Computed values

According to HSE06, as a correction to r²SCAN+rVV10, a LiZn$_2$AlSe$_4$(110) slab (I$\bar{4}$2m) (remark: from the mean of two faces 0.6 eV apart; about 0.6 eV less on a face of like energy) has an ionization energy (HSE06) of 6.60 eV and an EA (HSE06) of 3.44 eV.

According to DD-RSH-CAM with spin-orbit coupling, Zn4Se3S (R3m) has a calculated bandgap difference (lowest direct − fundamental, DD-RSH-CAM) of 0.00 eV.

According to r²SCAN, KNaTiO$_3$ (C2/c) has a bulk elastic modulus of 67 GPa.

According to r²SCAN0, Sr$_2$Zr$_7$O$_{16}$ (R$\bar{3}$) has a calculated smallest direct gap of 7.06 eV, a crystal density of 5.66 g/cm³ and a ΔE vs. competing phases of -7 meV atom⁻¹.

According to r²SCAN+U, Li$_{12}$Fe$_4$NbO$_3$(HPO$_4$)$_3$(PO$_4$)$_4$(OH) (P1) has a mean atomic volume of 9.8 Å³/atom.

According to r²SCAN+U+rVV10, spinel ZnGa$_2$O$_4$ has a crystal density of 6.23 g/cm³. Experiment gives it a density of 6.1544 g/cm³.

According to r²SCAN+rVV10, Cs8Au8OsI15Br8 (#8) has an E$_f$ of -0.77 eV per atom.

According to r²SCAN, the (011) surface of SrYAgSe3 (Cmcm) has a surface energy of 0.44 J m-2.

At the r²SCAN level, CoAg$_{24}$Sn$_7$ (Imm2) shows a crystal density of 9.76 g/cm³, a ΔE vs. competing phases of 66 meV atom⁻¹, an E$_{coh}$ per atom of 2.95 eV per atom and an electronic DOS g(E$_F$) of 0.29 per eV per atom.

At the an optimally tuned hybrid (PBE-based) level, BeGeN$_2$ (Pmc2$_1$) shows a tuned SR EXX fraction of 25.1 % and a quadratic spread of the Wannier function used to tune the functional of 1.28 Å².

According to r²SCAN, the (013) surface of Na2Zn3 (Immm) has a surface energy of 0.54 J m-2.

At the r²SCAN+rVV10 level, Sm$_2$OSe$_2$ (P2$_1$/c) shows a modulus of elasticity in shear of 40 GPa and an E of 105 GPa.